Computed values

r²SCAN predicts that V_Si–F_O in sinoite (Si2N2O) (charge state -1, C1 symmetry) has a length of the defect's F-Si bond of 1.581 Å and a total spin magnetic moment of 2 μB.